Calculated properties

cadmium selenide (CdSe) (space group Fm-3m), (001) biaxial strain, ε∥ = +2%, ε⊥ = 0; hybrid DFT (HSE06) (remark: doubtful); theoretical smallest direct gap 1.504 eV [experiment: unstrained CdSe (P63mc): band gap 1.7 eV (bulk)]